{"formula": "ScNbSe₄", "sg": "No. 10", "xc": "PBE+D3(BJ)", "formation energy from the elements [eV per atom]": -1.10}
{"formula": "V₂RuFe", "sg": "No. 123", "xc": "SevenNet-l3i5 (machine-learned potential)", "formation energy from the elements [eV per atom]": -0.25}